PBEsol run on PuOF (space group P4/nmm) finished: G_H = 46.18 GPa, Young's modulus (Voigt–Reuss–Hill average) = 124.0 GPa, C11 = 185.6 GPa, C12 = 123.5 GPa, C13 = 88.63 GPa, C33 = 209.6 GPa
SevenNet-0 (machine-learned potential) run on LaCsTe2 (space group P63/mmc, hexagonal), neutral missing Cs atom, 32-atom host supercell, chemical potentials taken from the elemental phases finished: energy of formation = 2.00 eV
PBEsol run on SnPd2Pt2(110) slab (space group C2/m, monoclinic), t_film = 10.2 Å finished: specific surface energy = 1.91 J m-2
PBEsol run on IrTiGe(010) slab (space group Pnma, orthorhombic), t_film = 5.9 Å finished: vacuum work function = 4.49 eV
rMS-RPBEl run on ThSi2-type yttrium disilicide, Gd on the Y site, substitution level 1/10 finished: density of states within about 0.4 eV of the Fermi energy = 0.425 states/eV per atom, spin polarisation in the vicinity of the Fermi level = -1.73 %, net magnetic moment of the simulation cell (spin only) = 6.948 μ_B, largest local magnetic moment (spin contribution) = 6.838 μ_B
r²SCAN run on ordered CdS0.2Te0.8 (space group Cm, monoclinic), P on the Te site (site 2 of 4), substitution level 1/12 finished: unit-cell parameter a = 7.761 Å, lattice constant b = 4.505 Å, c lattice constant = 18.71 Å, mean distance between the dopant and its 4 nearest neighbours = 2.500 Å, change in average atomic volume = -2.355 %
r²SCAN+SOC run on ScCuIn (space group P63/mmc) finished: density of states within about 0.4 eV of the Fermi energy = 0.649 states/eV per atom
HSE06 run on Zr2Al4C5 (space group R-3m, rhombohedral), La on the Zr site, substitution level 1/8 (remark: doubtful: it includes the strain energy of another functional's geometry) finished: substitution energy = 4.16 eV
mBEEF run on TiMoAlN (space group P63mc), Sb substituting for Mo, 1 in 8 finished: density of states within about 0.4 eV of the Fermi energy = 0.599 states/eV per atom
rVV10 run on Sn3HfS5Se3 (space group Pm, monoclinic), ultrathin sheet, 1 ML finished: ionization energy = 6.12 eV
PET-OMAD-S (machine-learned potential) run on Mo3Hf2Ge4(010) slab (space group P21/c, monoclinic), t_film = 10.2 Å finished: specific surface energy = 2.01 J m-2
rVV10 run on ZrSSe (space group Pmn21, orthorhombic) finished: average volume per atom = 25.0 A^3/atom
SCAN+rVV10 run on TaTiB3(001) slab (space group Cmcm, orthorhombic), t_film = 10.7 Å finished: vacuum work function = 4.44 eV
r²SCAN run on ordered Ga0.2Al0.8P0.8Sb0.2 (space group C2, monoclinic) finished: hole effective mass (harmonic mean over directions) = 0.382 m_e
optPBE-vdW run on BaMg3 (space group P63/mmc) (remark: doubtful: it includes the strain energy of another functional's geometry) finished: formation energy from the elements = -0.01 eV atom⁻¹
HSE06 run on Rb2AgAuH6 (space group I4/mmm), Ge substituting for Au, 1 in 4 finished: calculated widest gap in the density of states around E_F = 0.559 eV, calculated E_LUMO − E_HOMO = 0.000 eV
HSE06 run on Pd8Cr(100) slab (space group I4/mmm, tetragonal), t_film = 8.2 Å (remark: not the ground state) finished: calculated band-gap energy = 0.00 eV
HSE06 run on Ti2NbHfO8(010) slab (space group Cmmm, orthorhombic), t_film = 10.0 Å (remark: doubtful: it includes the strain energy of another functional's geometry) finished: specific surface energy = 0.63 J m-2
r²SCAN run on palladium(II) selenide (PdSe) (space group P42/m, tetragonal), Be on the Pd site (site 1 of 3), substitution level 1/16 finished: substitution energy = 0.20 eV
r²SCAN run on TlSc3B (space group R-3m, rhombohedral), C on the B site, substitution level 1/7 finished: density of states within about 0.4 eV of the Fermi energy = 0.772 states/eV per atom
BEEF-vdW run on Ga4Cu2NiSr(10-10) slab (space group R-3m, rhombohedral), t_film = 3.6 Å finished: density of states within about 0.2 eV of the Fermi energy = 0.520 states/eV per atom
r²SCAN+rVV10 run on NiLi2O6I (space group R3, rhombohedral), Pt on the Ni site, substitution level 1/4 finished: density of states within about 0.4 eV of the Fermi energy = 0.312 states/eV per atom, spin polarisation in the vicinity of the Fermi level = -21.63 %, net magnetic moment of the simulation cell (spin only) = 7.677 μ_B, largest local magnetic moment (spin contribution) = 1.834 μ_B
rev-vdW-DF2 run on CuBaBSe3(100) slab (space group C2/m, monoclinic), t_film = 10.3 Å (remark: doubtful: it includes the strain energy of another functional's geometry) finished: specific surface energy = 0.52 J m-2
r²SCAN run on Mg6Te5Se (space group C2/m, monoclinic) finished: formation energy from the elements = -1.05 eV atom⁻¹
SevenNet-0 (machine-learned potential) run on Al2Ru3Ti (space group P4/mmm, tetragonal), neutral Al on the Ti site, 24-atom host supercell, chemical potentials taken from the elemental phases finished: energy of formation = 0.21 eV
PBEsol run on Sn2GeTe3Se (space group Cm, monoclinic) finished: polycrystalline longitudinal sound velocity = 2.955 km/s, transverse elastic wave velocity in the polycrystal = 1.531 km/s, Debye temperature from elastic wave velocities = 165.7 K
OFR2 run on Y3AlN (space group Pm-3m), Sn substituting for Al, 1 in 8 (remark: doubtful: it includes the strain energy of another functional's geometry) finished: substitution energy = -0.89 eV
PBEsol run on InAu2Th(110) slab (space group Fm-3m, cubic), t_film = 10.0 Å (remark: doubtful) finished: density of states within about 0.2 eV of the Fermi energy = 0.592 states/eV per atom
HSE06 run on CoIrTa (space group P63/mmc, hexagonal), Nb on the Ta site, 25% Nb substitution finished: density of states within about 0.4 eV of the Fermi energy = 0.510 states/eV per atom
PBEsol run on ordered CdSn0.5Ge0.5P2(100) slab (space group I-4, tetragonal), t_film = 8.7 Å finished: electron affinity χ = 4.25 eV
PBEsol run on MoSc2Si2 (space group P4/mbm, tetragonal), Nb on the Sc site, substitution level 1/12 finished: substitution energy = 0.09 eV
r²SCAN run on Hg2CdS3(010) slab (space group Cc, monoclinic), t_film = 18.6 Å finished: electron affinity χ = 5.05 eV